Crystal, Space group, Method, Energy relative to the Pbcn structure [meV/atom]
cubic MgH₂ (magnesium dihydride), Pa-3, DFT-PBEsol, 19.83
rhombohedral diindium trioxide, -, DFT-r2SCAN, -17.86